First-principles data

According to DFT (r2SCAN), Ca3Au8Al3 (C2/m, #12) has a shear modulus of 26.6 GPa, an elastic modulus of 71.7 GPa, a Poisson coefficient of 0.35, a calculated density of 10.5 g/cc, a bulk modulus of 71.6 GPa and a universal anisotropy factor AU of 1.0.
According to DFT (r2SCAN), La2Ir4CuGe3 (P-4m2) has a shear modulus of 52.0 GPa, an elastic modulus of 141 GPa, a Poisson coefficient of 0.35, a calculated density of 12 g/cc, a bulk modulus of 161 GPa and a universal anisotropy factor AU of 0.05.